DFT results

amorphous In-Ga-Zn oxide (In:Ga:Zn = 2:1:1), O atom (of those within 4 Å) whose 1s level changes most at an O vacancy (charge +2)
functional: r2SCAN with a full core hole
remark: such values missed their lab check; a learned potential made the glass; some sites aren't minima in HSE06; some sites include a lasting rearrangement of the glass
scatter (1σ) of the centroid of the O K-edge absorption (over 34 sites): 0.26 eV
centroid of the O K-edge absorption (over 528 to 548 eV, with 1 eV broadening, calibrated to ZnO's measured peak, mean over the 4 sites where it's bonded to 2 In and 1 Ga): 538.41 eV
centroid of the O K-edge absorption (over 528 to 548 eV, with 1 eV broadening, calibrated to ZnO's measured peak, mean over the 4 sites where it's bonded to 2 In, 1 Ga and 1 Zn): 538.61 eV
centroid of the O K-edge absorption (over 528 to 548 eV, with 1 eV broadening, calibrated to ZnO's measured peak, mean over the 3 sites where it's bonded to 2 In and 2 Zn): 538.39 eV
centroid of the O K-edge absorption (over 528 to 548 eV, with 1 eV broadening, calibrated to ZnO's measured peak, mean over the 3 sites where it's bonded to 3 In and 1 Ga): 538.37 eV
centroid of the O K-edge absorption (over 528 to 548 eV, with 1 eV broadening, calibrated to ZnO's measured peak, mean over the 6 sites where it's bonded to 1 In, 1 Ga and 1 Zn): 538.58 eV

amorphous In-Ga-Zn-O (In:Ga:Zn = 4:1:1), O atom (of those within 4 Å) whose 1s level changes most at an O vacancy (charge +2)
functional: LAK with a full core hole on r2SCAN geometries
remark: such values missed their lab check; a learned potential made the glass; some sites include a lasting rearrangement of the glass
scatter (1σ) of the centroid of the O K-edge absorption (over 31 sites): 0.27 eV
centroid of the O K-edge absorption (over 528 to 548 eV, with 1 eV broadening, calibrated to ZnO's measured peak, mean over the 5 sites where it's bonded to 2 In and 1 Ga): 538.34 eV
centroid of the O K-edge absorption (over 528 to 548 eV, with 1 eV broadening, calibrated to ZnO's measured peak, mean over the 4 sites where it's bonded to 2 In, 1 Ga and 1 Zn): 538.34 eV
centroid of the O K-edge absorption (over 528 to 548 eV, with 1 eV broadening, calibrated to ZnO's measured peak, mean over the 5 sites where it's bonded to 3 In): 538.13 eV
centroid of the O K-edge absorption (over 528 to 548 eV, with 1 eV broadening, calibrated to ZnO's measured peak, mean over the 6 sites where it's bonded to 4 In): 538.07 eV
centroid of the O K-edge absorption (over 528 to 548 eV, with 1 eV broadening, calibrated to ZnO's measured peak, mean over the 4 sites where it's bonded to 1 In, 1 Ga and 1 Zn): 538.57 eV